Calculated properties

Q: What does r2SCAN with HSE06 band edges give for Fe on Si's site in BaSiN2 in Cmce?
A: The unpaired-electron count n_unp at a net charge of +2 is 2, the unpaired-electron count n_unp at a net charge of 0 is 4, the unpaired-electron count n_unp at a net charge of -1 is 5 and the unpaired-electron count n_unp at a net charge of -2 is 4.

Task: estimate the r2SCAN with HSE06 band edges result for O on N's site in InAl7N8 in Cm (site 4b at 0.03 0.27 0.19) (remark: further charges may be stable).
Answer: unpaired-electron count n_unp at a net charge of +1 0.00 and unpaired-electron count n_unp at a net charge of 0 1